First-principles data

crystal, system, method, remark, SAM formation energy per molecule vs the unfunctionalized surface and gas-phase precursor (negative if exothermic) [eV]
bare Al(111), "ordered monolayer of the carboxylic acid C5H10O2 (R-COOH → RCOO* + ½ H2, R = butyl), 3.63 molecules per nm², 1 per cell", BEEF-vdW on rev-vdW-DF2 geometries, not checked against measurements; a thicker slab binds a little more weakly, -1.82